Calculated properties

crystal & space group & system & functional & isotropic ¹⁷O hyperfine coupling a [MHz] & axial ¹⁷O hyperfine coupling b (A∥ = a + 2b) [MHz] & quadrupole coupling eQVzz/h of ¹⁷O [MHz] & net spin on the atom (in its Voronoi cell) [electrons] \\
\hline
monoclinic HfO2 & P21/c & Nb on Hf's site next to Y on Hf's site, charge +1, spin 1/2, about C1 symmetry, nucleus: O with 3 Hf at 2.06 to 2.17 Å, 2.62 Å from the atom with the most spin & PBEsol on HSE06 geometries & -9.18 & -17.3 & -1.50 & 0.112 \\